Formula	Space group	Theory	Result
Sn5PSe4	I4/mmm, #139	r²SCAN+rVV10	bare intraband plasma frequency ħω_p 3.51 eV; unscreened plasma energy (minimum over polarisation directions) 2.36 eV; first (lowest) plasmon energy 15.79 eV; total solar absorptance of an opaque surface 41 %; luminous transmittance of a 10 nm thick film 9 %; width of the hyperbolic region 0.00 eV
La3Au2Zn intermetallic	P4/mmm, #123	DFT-r2SCAN	bare intraband plasma frequency ħω_p 4.41 eV; unscreened plasma energy (minimum over polarisation directions) 3.82 eV; first (lowest) plasmon energy 11.79 eV; −Re(ε)/Im(ε) at a wavelength of 633 nm 0.34; total solar absorptance of an opaque surface 37 %; luminous transmittance of a 10 nm thick film 28 %
Pd12AuSn3 intermetallic	P4/mmm, #123	DFT-r2SCAN	bare intraband plasma frequency ħω_p 3.07 eV; unscreened plasma energy (minimum over polarisation directions) 2.75 eV; −Re(ε)/Im(ε) at a wavelength of 633 nm 0.33; total solar absorptance of an opaque surface 35 %; luminous transmittance of a 10 nm thick film 20 %; width of the hyperbolic region 0.00 eV
PdAg2 intermetallic	C2/m, #12	DFT-r2SCAN	bare intraband plasma frequency ħω_p 6.75 eV; unscreened plasma energy (minimum over polarisation directions) 6.56 eV; −Re(ε)/Im(ε) at a wavelength of 633 nm 0.49; total solar absorptance of an opaque surface 32 %; luminous transmittance of a 10 nm thick film 31 %; width of the hyperbolic region 0.00 eV
TiPdZn intermetallic	P4/nmm, #129	DFT-r2SCAN	bare intraband plasma frequency ħω_p 4.96 eV; unscreened plasma energy (minimum over polarisation directions) 3.41 eV; first (lowest) plasmon energy 12.58 eV; −Re(ε)/Im(ε) at a wavelength of 633 nm 0.19; total solar absorptance of an opaque surface 38 %; luminous transmittance of a 10 nm thick film 18 %
Zr4RhPt intermetallic	I422, #97	DFT-r2SCAN	bare intraband plasma frequency ħω_p 2.99 eV; first (lowest) plasmon energy 15.48 eV; −Re(ε)/Im(ε) at a wavelength of 633 nm 0.14; total solar absorptance of an opaque surface 38 %; luminous transmittance of a 10 nm thick film 21 %; width of the hyperbolic region 0.00 eV
ScMg5Ga6 intermetallic	Immm, #71	DFT-r2SCAN	bare intraband plasma frequency ħω_p 6.28 eV; unscreened plasma energy (minimum over polarisation directions) 6.09 eV; first (lowest) plasmon energy 13.52 eV; −Re(ε)/Im(ε) at a wavelength of 633 nm 0.96; total solar absorptance of an opaque surface 24 %; luminous transmittance of a 10 nm thick film 19 %
SrMg5In6 intermetallic	Cmmm, #65	DFT-r2SCAN	bare intraband plasma frequency ħω_p 6.30 eV; unscreened plasma energy (minimum over polarisation directions) 5.93 eV; first (lowest) plasmon energy 11.25 eV; −Re(ε)/Im(ε) at a wavelength of 633 nm 1.4; total solar absorptance of an opaque surface 19 %; luminous transmittance of a 10 nm thick film 22 %
yttrium nickel silicide Y3Ni7Si4	C2/m, #12	DFT-r2SCAN	bare intraband plasma frequency ħω_p 2.52 eV; unscreened plasma energy (minimum over polarisation directions) 2.07 eV; first (lowest) plasmon energy 16.80 eV; −Re(ε)/Im(ε) at a wavelength of 633 nm 0.07; total solar absorptance of an opaque surface 43 %; luminous transmittance of a 10 nm thick film 26 %
B2 CaHg	-	DFT-r2SCAN	bare intraband plasma frequency ħω_p 6.69 eV; first (lowest) plasmon energy 6.83 eV; −Re(ε)/Im(ε) at a wavelength of 633 nm 1.7; total solar absorptance of an opaque surface 25 %; luminous transmittance of a 10 nm thick film 54 %; interband ε2 averaged over 800–2500 nm 11
niobium tin arsenide Nb12Sn3As	Pmmm, #47	DFT-r2SCAN	bare intraband plasma frequency ħω_p 2.81 eV; unscreened plasma energy (minimum over polarisation directions) 2.74 eV; first (lowest) plasmon energy 19.52 eV; total solar absorptance of an opaque surface 40 %; luminous transmittance of a 10 nm thick film 17 %; width of the hyperbolic region 0.00 eV
Ag3BrCl3	P21/m, #11	r²SCAN+rVV10	bare intraband plasma frequency ħω_p 2.09 eV; unscreened plasma energy (minimum over polarisation directions) 0.77 eV; first (lowest) plasmon energy 1.93 eV; photon-energy span of the clear window above the plasmon 2.49 eV; total solar absorptance of an opaque surface 65 %; luminous transmittance of a 10 nm thick film 96 %
Y2MgPd3Ge4	P-4m2	DFT-r2SCAN	bare intraband plasma frequency ħω_p 4.27 eV; unscreened plasma energy (minimum over polarisation directions) 3.37 eV; first (lowest) plasmon energy 15.05 eV; −Re(ε)/Im(ε) at a wavelength of 633 nm 0.10; total solar absorptance of an opaque surface 43 %; luminous transmittance of a 10 nm thick film 31 %
Sc3ZrO6	P21/m	DFT-r2SCAN	bare intraband plasma frequency ħω_p 1.95 eV; unscreened plasma energy (minimum over polarisation directions) 0.53 eV; first (lowest) plasmon energy 12.96 eV; interband transition threshold 0.75 eV; total solar absorptance of an opaque surface 76 %; luminous transmittance of a 10 nm thick film 74 %
Y2SbP	R-3m, #166	r²SCAN+rVV10	bare intraband plasma frequency ħω_p 2.41 eV; unscreened plasma energy (minimum over polarisation directions) 2.22 eV; first (lowest) plasmon energy 15.66 eV; total solar absorptance of an opaque surface 62 %; luminous transmittance of a 10 nm thick film 43 %; width of the hyperbolic region 0.00 eV
Cu2AgAu intermetallic	Fm-3m, #225	DFT-r2SCAN	bare intraband plasma frequency ħω_p 8.65 eV; −Re(ε)/Im(ε) at a wavelength of 633 nm 2.3; total solar absorptance of an opaque surface 17 %; luminous transmittance of a 10 nm thick film 45 %; interband ε2 averaged over 800–2500 nm 11